First-principles data

compound  space group  case  method  remark  result
delafossite silver nickelate  R-3m  [11-20] axis strained uniaxially by -2.4%  PET-OMat-S (machine-learned potential)  -  energy difference ΔE with respect to the unstrained lattice 1.612 meV per atom; uniaxial stress (tension positive) -1.776 GPa
HfNb2N3  P2/m  at 10 GPa  WC  -  volume per atom 11 Å³/atom
Ti2Cl3I3  Amm2  +1% axial strain along [100] at fixed cross-section  optB88-vdW  doubtful  density of states within about 0.2 eV of the Fermi energy 0.518 states/eV per atom
In2ScAlAs4  P3m1  -  PET-OMat-S (machine-learned potential)  -  elastic stiffness c44 14.05 GPa